Computed values

Within GAM, the W-Ru-Cu-Ni compound W₂Ru₂Cu₃Ni (space group Fmmm, No. 69) is found to have an average volume per atom of 13 Å³ per atom.

The point defect Cl(O) (3-fold site) in sodium cobalt tin oxide (Na₂CoSnO₄) (space group P2/m, No. 10) (1/16 substitution) was studied in r2SCAN+rVV10, where its net magnetic moment of the simulation cell (spin only) equals 11.06 μB and its largest on-site spin moment equals 2.573 μB.

Within HSE06, stannite Cu₂CdGeTe₄ is found to have a calculated largest energy gap near the Fermi level of 0.758 eV and a calculated energy gap between occupied and unoccupied states of 0.758 eV.

Within r²SCAN, the point defect Va(Zn)× (site 2 of 2) in mercury zinc sulfide (HgZn₂S₃) (space group R3, No. 146) (24-atom supercell) is found to have an average outward displacement of the defect's nearest neighbors of -0.066 Å and a maximum atomic displacement in the host lattice of 0.214 Å.

Within PBEsol, a neutral Sn interstitial in Pb5Sn3SSe7 (space group Pm) (32-atom cell, from the pure elements) is found to have a formation energy of 2.5 eV.

niobium telluride (Nb₃Te) (space group Pm-3n, No. 223) was studied in HSE06, where its electronic density of states near the Fermi level (within about 0.4 eV) equals 0.414 states/eV per atom.

Ga₃P₂Sb (space group Cm, No. 8) was studied in r²SCAN, where its formation enthalpy equals -0.3 eV/atom.

Within HSEsol, calcium nickel oxide (CaNiO₃) (space group I4/mcm, No. 140) is found to have a net magnetization of 0.0 μB/atom.

Within HSE06, the (010) surface plane of Sc-Pt-Pd-Ga compound Sc₂PtPdGa₄ (space group Amm2, No. 38) (10.6 Å thin film) (remark: doubtful: it includes the strain energy of another functional's geometry) is found to have a specific surface energy of 1.6 J m⁻².

The (11-20) surface plane of Mn-Fe-Ni compound MnFeNi₂ (space group R3m, No. 160) (4.9 Å thin film) was studied in HSE06 (remark: doubtful: the result may owe much to the strain of another method's geometry), where its electronic density of states near the Fermi level (within about 0.2 eV) equals 0.212 states/eV per atom, its spin polarisation in the vicinity of the Fermi level equals 21.16 % and its largest on-site spin moment equals 4.035 μB.

A two-dimensional (2D) nanosheet of Bi₂In₃SbTe₉ (space group Cm, No. 8) (1-layer) was studied in HISS+SOC (remark: doubtful), where its EA equals 4.9 eV.

Within rMS-RPBEl, the point defect Nb(Sc)× in scandium niobium silicide (ScNb₂Si₂) (space group P4/mbm, No. 127) (30-atom supercell, referenced to the pure elements) (remark: doubtful: it includes the strain energy of another functional's geometry) is found to have a formation energy of 0.0 eV.

SiCO₄ (space group P1, No. 1) was studied in WC, where its average volume per atom equals 12 Å³ per atom.

Within PBEsol, cesium silver bismuth chloride (Cs₂AgBiCl₆) (space group I4/m, No. 87) (remark: doubtful) is found to have a harmonic average of the effective mass of holes over crystal directions of 0.404 m_0.

Within MACE-MPA-0 (machine-learned potential), the point defect Va(In)× in CsCl-type YIn (32-atom supercell, Y-rich conditions) is found to have a formation energy of 0.5 eV.

The (11-20) surface of CsLaTe2 (space group R3m) (9.3 Å film) was studied in HSE06, where its calculated band gap equals 2.5 eV.

the Ag-Al compound Ag₆Al (space group C2/m, No. 12) was studied in mBEEF (remark: doubtful: it includes the strain energy of another functional's geometry), where its formation enthalpy equals -0.1 eV/atom.

The (010) surface plane of Fe-Pt compound Fe₂Pt₃ (space group Fdd2, No. 43) (12.9 Å thin film) was studied in PBEsol (remark: doubtful: the cells may differ in a second way, such as a distortion that only some of them made, so their differences needn't come from the stated change), where its electronic density of states near the Fermi level (within about 0.2 eV) equals 0.898 states/eV per atom, its spin polarisation in the vicinity of the Fermi level equals -52.21 % and its largest on-site spin moment equals 3.179 μB.

Within OFR2, titanium telluride (TiTe₄) (space group P4/mcc, No. 124) is found to have a calculated band gap of 0.0 eV.

Within PBEsol, Pb substituting for In in InGaB2P4 (space group Amm2) (1 in 4) is found to have a substitution energy of 1.7 eV.

Within r²SCAN, NdIrInAlGa₃ (space group Fmmm, No. 69) (remark: not the ground state) is found to have an electronic density of states near the Fermi level (within about 0.4 eV) of 0.447 states/eV per atom, a spin polarisation in the vicinity of the Fermi level of 37.38 % and a largest on-site spin moment of 2.825 μB.

The (010) surface plane of cerium silicide (CeSi) (space group Pnma, No. 62) (5.8 Å thin film) was studied in PBEsol, where its net magnetization equals 0.5 μB/atom.

The point defect Va(Sb)× in gold indium bismuth antimonide (Au₄InBiSb₂) (space group I4/mmm, No. 139) (32-atom supercell, referenced to the pure elements) was studied in LDA (remark: doubtful: it includes the strain energy of another functional's geometry), where its formation energy equals 1.2 eV.

CaH4O2Br2 (space group C2/m) was studied in HSE06+BSE, where its median of the energy distribution of optical transitions equals 7.592 eV.

The (11-20) surface plane of molybdenum carbide (Mo₄C₃) (space group R3m, No. 160) (4.5 Å thin film) was studied in HSE12 (remark: doubtful: it includes the strain energy of another functional's geometry), where its specific surface energy equals 2.7 J m⁻².

Within HSEsol, the point defect Hg(Al) (site 2 of 2) in D022 NbAl₃ (space group I4/mmm, No. 139) (1/27 substitution) is found to have an electronic density of states near the Fermi level (within about 0.4 eV) of 0.177 states/eV per atom.

The point defect Mn(Fe) in La-Fe-In compound La₂FeIn₈ (space group P4/mmm, No. 123) (1/4 substitution) was studied in HSE06 (remark: not the ground state), where its substitution energy equals -0.6 eV.

In3GaPSb3 (space group Cm) was studied in r²SCAN, where its average volume per atom equals 31 Å³ per atom.

Within PBEsol, a (101) film of CrAl4 (about 12 Å thick ({215} on the underlying tetragonal axes), with Au for the outermost Al) is found to have a WF of 4.6 eV.

The (11-20) surface of Cd3ZnS3Te (space group P3m1) (6.2 Å film) was studied in HISS, where its EA equals 3.4 eV.

Within HSE06, the point defect Mo(Ti) in NiAs-type TiSe (1/18 substitution) (remark: doubtful: the k-mesh, or the interpolation on it, may be too coarse) is found to have an electronic density of states near the Fermi level (within about 0.4 eV) of 0.442 states/eV per atom.

Within PBEsol, the (100) surface plane of Ru-Rh-Pt compound RuRh₂Pt (space group I-4m2, No. 119) (7.6 Å thin film) is found to have a specific surface energy of 2.9 J m⁻².